Simulation summary

optB88-vdW//rev-vdW-DF2 run on cleavage of SiFN(CH3)2* into N(CH3)2* and SiF* on PtSi(011) terminated by Si (axis convention b < a < c) (remark: not checked against measurements) finished: energy change of the surface reaction, each species adsorbed on its own = 0.05 eV
DD-PBE0 run on an interstitial O2 molecule in amorphous InGaZnO4 of low density (5.24 g/cm³), at a site beside a void where it rests at charge 0 as a triplet O2 molecule, with O bonded to no metal, and O bonded to no metal, Fermi level at the conduction band minimum, against O2 gas (remark: a learned potential made the glass; not checked against measurements, and a related check on crystals missed; without dispersion; one site in one model) finished: formation energy at charge 0 = -0.02 eV
optB88-vdW//r2SCAN+rVV10 run on bare (0001) face of ruthenium, reaction C3H8ClSi* + H2O → SiMe3Cl + OH* at a full inhibitor layer of chlorotrimethylsilane (bound by SiMe3Cl → SiC3H8Cl* + ½ H2; 1.9 per nm²), 1.57 nm² supercell (remark: r2SCAN+rVV10 missed its lab check on layers' densities and losses; some of the layer's molecules broke further as it was packed; the reference surface relaxed to a lower form; the surface rearranged as it relaxed) finished: reaction energy to the adsorbed products, relative to the separated reactants = -0.40 eV, reaction energy including product desorption, relative to the separated reactants = 0.02 eV, annealed-surface reaction energy, separated reactants to separated products = -0.19 eV, desorption energy of the gaseous by-product = 0.42 eV
transition-state theory on rev-vdW-DF2//r2SCAN+rVV10 run on amorphous SiO2 with 4.1 OH per nm², HfCl4 adsorbed on a full inhibitor layer of CF3COOH (bound by CF3COOH + OH* → C2O2F3* + H2O; 3.4 per nm²), less one molecule per cell,, 1.45 nm² cell (remark: not checked against measurements; one patch of a glass that a learned potential made; the slab has a lower form; with estimated vibrations) finished: Arrhenius activation energy Ea,des for desorption of the intact molecule, T = 250 °C = 0.62 eV, lg(k_des/s⁻¹), molecular desorption, T = 150 °C = 10.4, lg(k_des/s⁻¹), molecular desorption, T = 250 °C = 11.8, lg(k_des/s⁻¹), molecular desorption, T = 350 °C = 12.8
r2SCAN+rVV10 run on fluorine-passivated β-Ga2O3(010) with 11.6 fluorine atoms per nm², ligand transfer F* + HBr → Br* + HF, which hands Br to a top Ga atom (originally bonded to 3 F and 2 O), 1.37 nm² surface cell (remark: the surface is metastable, as it has a lower form) finished: zero-point correction to the activation barrier from the adsorbed state = -0.01 eV, zero-point correction to the apparent activation barrier, measured from the separated reactants = 0.05 eV, zero-point energy correction to the pre-reaction adsorption energy = 0.06 eV, zero-point correction to ΔEr, non-interacting reactants to non-interacting products = 0.06 eV
r2SCAN-D4//ωB97X-D3(BJ) run on gas-phase dissociative electron attachment e⁻ + SiF(NMe2)3 → Si(NMe2)3 + F⁻ (remark: not checked against measurements) finished: thermochemical reaction threshold ΔE(0 K) = 3.53 eV
transition-state theory on r2SCAN+rVV10 run on amorphous Al2O3 with 7.2 OH per nm², reaction OH* + MeSH → SMe* + H2O (MeSH = methanethiol), 1.11 nm² cell, gas at 10 Pa (remark: this method missed its lab check on sticking probabilities; no saddle was found; one patch of a glass that a learned potential made; the slab has a lower form) finished: decadic logarithm of the reaction probability per incident molecule at 250 °C = -7.5
PBE0-D3(BJ)//ωB97X-D3(BJ) run on gas-phase dissociation GeCl3(NEtMe) → GeCl3 + NEtMe (remark: not checked against measurements) finished: bond dissociation energy at 0 K = 2.89 eV
RPBE ΔSCF on r2SCAN+rVV10 geometries run on bare Co(0001), surface Co atom (bonded to 9 Co, and to C and O of the adsorbate; 0.1 Å above the adsorbate-free surface's top heavy atom) beside intact adsorbed MeCHO, coverage 1.19 per nm² (remark: its calibration, in a metal, may not carry over; about the mean of a spin-split line) finished: Fermi-referenced Co 2p3/2 XPS binding energy calibrated to a single measured peak = 778.29 eV
r2SCAN on HSE06 geometries run on diamond cubic Si [Fd-3m], Sn on Si's site next to interstitial C, charge +1, spin 1/2, about Cs symmetry, nucleus: C with 3 Si at 1.78 to 1.83 Å, part of the defect and with the most spin (remark: sensitive to the k-mesh) finished: local spin population from Voronoi analysis = 0.521 electrons
r2SCAN+rVV10 run on Pca21-phase HfO2 in which Ce fills adjacent cation planes normal to b in turn, on 12.5% of the cation sites, Hf28Ce4O64 cell, zero applied stress, homogeneous P reversal with polar → spacer and spacer → polar layer transformation (remark: not checked against measurements) finished: energy offset of the reversed-polarization state from the starting state, without dopant migration = 0.0 meV per formula unit, ½ΔP on switching, c-axis component = 48.2 μC cm⁻²
rev-vdW-DF2 on r2SCAN+rVV10 geometries run on single Pb atom on freestanding monolayer h-BN with a tetravacancy (one N and its three nearest neighbours missing) (remark: the same calculation in r2SCAN+rVV10 missed its lab check) finished: binding energy at the most stable site, relative to the free atom (positive = bound) = 5.00 eV, transition-state energy for penetration relative to the free atom = -4.88 eV, energy at the most stable site relative to an adatom on the pristine sheet = -4.51 eV, transition-state energy of through-layer migration, adatom on the pristine layer as reference = -4.39 eV
ωB97M-V//ωB97X-D3(BJ) run on the gas-phase dissociation Mo(C2H4)(CO) → Mo(CO) + C2H4 (remark: not checked against measurements; a ground state's spin is unsure) finished: bond dissociation energy at 0 K = 1.52 eV
HSE06 + transition-state theory with r2SCAN prefactors run on H_i defect in amorphous In-Ga-Zn oxide, cation ratio In:Ga:Zn = 5:1:6, S4 (162-atom structural model) (remark: a learned potential made the glass; the activation energy is too high, to judge by measurements) finished: log10 of the defect diffusion coefficient in cm²/s for charge state +1 at 100 °C = -15.0, log10 of the defect diffusion coefficient in cm²/s for charge state +1 at 200 °C = -12.2, log10 of the defect diffusion coefficient in cm²/s for charge state +1 at 300 °C = -10.3, log10 of the defect diffusion coefficient in cm²/s for charge state +1 at 400 °C = -9.0
ωB97X-D3(BJ) run on the reactant complex of the gas-phase insertion ScBr3 + SiCl2 → Sc(SiBrCl2)Br2, singlet finished: r(Sc–Br) of the scissile bond = 2.56 Å, Sc-Br Mayer bond order (bond broken by the reaction) = 0.63, Sc-Si internuclear distance for the bond formed in going from reactants to products = 3.40 Å, Sc-Si Mayer bond order (bond formed by the reaction) = 0.05, Si-Br internuclear distance for the bond formed in going from reactants to products = 2.52 Å, Si-Br Mayer bond order (bond formed by the reaction) = 0.65
rev-vdW-DF2 run on NH3 + Cl → NH2 + HCl reaction with all species adsorbed on Rh(211) (remark: this method missed its lab check; only an estimate, as no saddle converged; a reactant or product has no intact minimum) finished: E_act vs. separately adsorbed reactants = 1.84 eV
PBE0-D3(BJ)/SMD//B3LYP-D4 run on NH2O⁻ attack on a Si(OH)3-OSiH3 cluster representing SiO2 with Si–O bond rupture in aqueous medium, 3 additional explicit H₂O, etchant at 1 mol L⁻¹, associative reaction path (remark: this method missed its lab check) finished: overall free-energy barrier ΔG‡ (25 °C, largest climb from the reactants or any earlier minimum) = 66.4 kJ/mol, base-10 logarithm of the per-bond Eyring rate in s⁻¹ at 25 °C and an etchant concentration of 1 mol L⁻¹ = 1.2
B3LYP-D4/C-PCM run on first intermediate in the aqueous cleavage of the Si-O bond of Si(OH)3-OSn(OH)3 (a cluster model of a silicate of Sn) by HF with H3O⁺, 3 further explicit waters, etchant at 1 mol/L, its parts already together, associative path; at this point: adduct finished: interatomic distance r(Si-O) for the bond to the departing group = 1.722 Å, silicon–fluorine distance in the new bond = 1.744 Å, ∠(new bond, bond to LG) = 179 deg
B2GP-PLYP-D3(BJ)//ωB97X-D3(BJ) run on gas-phase dissociation SeMe(CF3) → Se(CF3) + CH3 (remark: not checked against measurements) finished: bond dissociation energy at 0 K = 2.74 eV
PBE0-D3(BJ) run on gaseous Ir(allyl)(chd), chd: 1,3-cyclohexadiene finished: molecular dipole moment = 0.39 D, highest occupied molecular orbital eigenvalue, ε_HOMO = -5.75 eV, computed E_LUMO − E_HOMO = 4.40 eV, zero-point energy (ZPE) = 512.3 kJ/mol, absolute entropy at 298 K (standard state) = 414 J/(mol K), harmonic wavenumber of the strongest infrared band = 3033 1/cm
r2SCAN+rVV10 run on AlOF in the amorphous phase, top Al atom (originally bonded to 4 F and 2 O) carrying 1 Br (the surface has 1 F fewer), with surface reconstruction, 1.39 nm² surface cell (remark: one site of one small amorphous model) finished: Bader charge of the Al atom = 2.59 e, Δz of the Al atom (positive outward) = 0.01 Å, shortest surface bond of the Al atom = 1.82 Å, CN of Al to the surface (remaining bonds, excluding ligands) = 5
transition-state theory on optB88-vdW//r2SCAN+rVV10 (no better than guessing on published processes) run on Ru(0001), with a full layer of H in fcc hollows versus amorphous HfO2 with 6.7 OH per nm², initial uptake of MoO2Cl2 after the inhibitor (dimethylamino)trimethylsilane (100 Pa; a layer with a one-molecule gap in each cell wherever it stays), precursor at 10 Pa (remark: r2SCAN+rVV10 missed its lab check on sticking probabilities; first steps on ideal surfaces, not a film's selectivity; one patch of a glass that a learned potential made; the limits are for a further step that takes 1 s or no time; this approach missed its lab check on selectivity) finished: lower limit of log10 of the uptake rate on H-covered Ru over that on HfO2 (250 °C) = -16.8, upper limit of log10 of the uptake rate on H-covered Ru over that on HfO2 (250 °C) = -10.6
HISS run on A-lanthanum oxide, Mn atom occupying a La lattice site, total magnetization (μB): 3 for q = +1, 4 for q = 0, metastable minimum for q = 0 (remark: one charge is never the lowest (negative U); the host also self-traps holes; from an extrapolated curve; such barriers missed their lab check, and real ones can be far lower) finished: classical hole capture barrier at charge 0 from the configuration coordinate diagram = 0.02 eV
transition-state theory on optB88-vdW//r2SCAN+rVV10 run on bare W(110), reaction [C5H14NSi]* + Hf(NMe2)4 → NMe2* + [C5H14NSi]Hf(NMe2)3* (Hf(NMe2)4 = tetrakis(dimethylamido)hafnium) at a full inhibitor layer of (dimethylamino)trimethylsilane (bound by SiMe3(NMe2) → SiC5H14N* + ½ H2; 2.0 per nm²), 1.48 nm² cell, gas at 10 Pa (remark: not checked against measurements; with estimated vibrations) finished: log10[k(250 °C)/s⁻¹] for the adsorbed precursor state reacting = -14.7
CCSD(T)//ωB97X-D3(BJ) run on the gas-phase dissociative ionization e⁻ + HCN → CN⁺ + H + 2 e⁻, parent molecule: hydrogen cyanide finished: thermochemical reaction threshold ΔE(0 K) = 19.38 eV
r2SCAN + Landauer transport run on Σ35 (513)[11-2] symmetric tilt grain boundary in fluorite NiSi2 (remark: this method missed its lab check on pure metals' clean boundaries; a lower structure may exist) finished: area-specific resistance = 3.89 fΩ m², mean electron reflection probability = 67.9 %, conductance per area from the Landauer formula = 0.1747 ×10¹⁵ S/m²
transition-state theory on rev-vdW-DF2//r2SCAN+rVV10 (no better than guessing on published processes) run on bare Ru(0001) versus methylated amorphous SiO2 (SiOCH model) with 2.8 Si-CH3 per nm² and 1.4 OH per nm², initial uptake of tricarbonyl(trimethylenemethane)ruthenium after the inhibitor butanal (100 Pa; a full layer wherever it stays), precursor supplied at 10 Pa (remark: this method missed its lab check on sticking probabilities; first steps on ideal surfaces, not a film's selectivity; one patch of a glass that a learned potential made; the slab may have a lower form; this approach missed its lab check on selectivity; uptake on Ru(0001) may be too high; uptake on SiOCH may be too low) finished: log10 of the Ru(0001)/SiOCH uptake rate ratio at 150 °C = -1.4
transition-state theory on r2SCAN+rVV10 run on bare TiN(100), reaction [C2H3O2]* + Mo(PhEt)2 → [C2H3O2]Mo(PhEt)* + PhEt (Mo(PhEt)2 = bis(ethylbenzene)molybdenum) at a full inhibitor layer of acetic acid (bound by AcOH → C2H3O2* + ½ H2; 5.6 per nm²), less one molecule per cell,, 1.78 nm² cell, gas at 10 Pa (remark: not checked against measurements; from a constrained structure, not a true saddle; with estimated vibrations) finished: log10(ν / s⁻¹) of the reaction out of the adsorbed state at 250 °C = 12.8, log10[k(250 °C)/s⁻¹] for the adsorbed precursor state reacting = -19.3
optB88-vdW//rev-vdW-DF2 run on Si3H8 adsorbate on (021)-oriented C49 TiSi2 terminated by its Si plane (lattice constants a < c < b) (remark: the same calculation in rev-vdW-DF2 missed its lab check; an adsorbate has partly split) finished: energy of adsorption (negative = exothermic) = -0.83 eV, formation energy relative to SiH4(g) and H2(g) = -0.63 eV
r2SCAN run on Ti2AlN [P63/mmc], vacancy-assisted Si migration, Al-site substitutional–vacancy pair, vacancy also on the Al site (remark: this method missed its lab check; diffusion in real samples may be far faster) finished: diffusion activation energy at the equilibrium vacancy concentration, bulk Al reference = 3.93 eV
PBE0-D3(BJ)//ωB97X-D3(BJ) run on the gas-phase ion-pair formation e⁻ + Ti(iPr)Cl3 → TiCl3⁻ + iPr⁺ + e⁻ (remark: not checked against measurements) finished: thermochemical reaction threshold ΔE(0 K) = 7.26 eV
ωB97M-V//ωB97X-D3(BJ) run on NO⁻ formation by electron attachment to gas-phase ClNO with loss of a neutral chlorine atom (remark: not checked against measurements) finished: thermochemical reaction threshold ΔE(0 K) = 1.43 eV